Computed values

- β-TaNO [P2$_1$/c], (001)-oriented surface, 5.1 Å thick film: DFT (r2SCAN) E$_{vac}$ − E$_{CBM}$ 4.86 eV
- beta-silicon nitride, (0001)-oriented surface, 7.3 Å thick film: PBE+D3(BJ) E$_{vac}$ − E$_{CBM}$ 3.88 eV [measured: Si3N4 (amorphous): electron affinity 2 eV]
- Ir$_2$SbAsS$_2$ [P2$_1$], (001)-oriented surface, 17.7 Å thick film: DFT-PBEsol E$_{vac}$ − E$_{CBM}$ 4.59 eV
- GeSiO$_4$ [P2$_1$/c], (001)-oriented surface, 9.4 Å thick film: DFT-PBEsol E$_{vac}$ − E$_{CBM}$ 4.59 eV
- Al$_4$As$_3$Sb [Cm], (010)-oriented surface, 10.3 Å thick film: DFT-PBEsol E$_{vac}$ − E$_{CBM}$ 4.61 eV
- stishovite (silica), (110)-oriented surface, 14.8 Å thick film: HSE06@PBE E$_{vac}$ − E$_{CBM}$ 3.35 eV [measured: SiO2 (phase not stated): electron affinity 0.9 eV]
- WRuO4 [P-421m], (100) surface, 7.1 Å film: DFT-PBEsol E$_{vac}$ − E$_{CBM}$ 5.68 eV
- InGaS$_2$ [R3m], 2D sheet, 2-layer stack: DFT (LDA) (remark: doubtful) E$_{vac}$ − E$_{CBM}$ 5.17 eV
- Ga3AlN4 [Cm], (010) surface, 4.7 Å film: DFT (r2SCAN) E$_{vac}$ − E$_{CBM}$ 3.88 eV
- anatase hafnium oxide, (110)-oriented surface, 5.7 Å thick film: AM05 E$_{vac}$ − E$_{CBM}$ 2.51 eV [measured: HfO2 (phase not stated): electron affinity 2.7 eV]
- NaC (sodium carbide) [I4$_1$/acd], (110)-oriented surface, 11.8 Å thick film: AM05 E$_{vac}$ − E$_{CBM}$ 1.35 eV
- InAlPSb [R3m], (11-20) surface, 4.3 Å film: DFT (r2SCAN) E$_{vac}$ − E$_{CBM}$ 3.59 eV
- MgO (magnesium oxide), (110)-oriented surface, 10.4 Å thick film: HSE06@PBE E$_{vac}$ − E$_{CBM}$ 2.29 eV [measured: MgO (Fm-3m): electron affinity 1 eV]
- Pb2SnSe2Te [Imm2], (010) surface, 6.2 Å film: HSE06@PBE E$_{vac}$ − E$_{CBM}$ 3.09 eV
- GaAl$_2$Sb$_3$ [Imm2], (010)-oriented surface, 6.5 Å thick film: hybrid DFT (HSE06) E$_{vac}$ − E$_{CBM}$ 4.79 eV
- Ba$_2$OS [R-3m], (11-20)-oriented surface, 6.2 Å thick film: optB86b-vdW E$_{vac}$ − E$_{CBM}$ 2.26 eV
- BaScO2I [Cmcm], (100) surface, 6.0 Å film: r2SCAN+D3(BJ)-ATM E$_{vac}$ − E$_{CBM}$ 3.53 eV
- 9R-zinc sulfide, (11-20)-oriented surface, 3.8 Å thick film: DFT-PBE E$_{vac}$ − E$_{CBM}$ 3.23 eV [measured: ZnS (phase not stated): electron affinity 3.8 eV]
- tetradymite-type Sb$_2$SeTe$_2$, 2D sheet, 2-layer stack: PBE+D3(BJ) E$_{vac}$ − E$_{CBM}$ 4.32 eV
- zincblende copper(I) bromide, (110)-oriented surface, 10.1 Å thick film: PBEsol+D3(BJ) E$_{vac}$ − E$_{CBM}$ 4.03 eV
- PbSnSSe [R3m], (11-20)-oriented surface, 8.5 Å thick film: HSE06@PBE E$_{vac}$ − E$_{CBM}$ 3.39 eV
- MgPbO$_2$ [P4/nmm], (100)-oriented surface, 6.0 Å thick film: LAK E$_{vac}$ − E$_{CBM}$ 2.90 eV
- InAl$_2$As$_3$ [P3m1], (11-20)-oriented surface, 8.2 Å thick film: DFT-PBE E$_{vac}$ − E$_{CBM}$ 4.00 eV
- α-quartz germanium dioxide, (0001)-oriented surface, 19.0 Å thick film: DFT-PBE E$_{vac}$ − E$_{CBM}$ 4.97 eV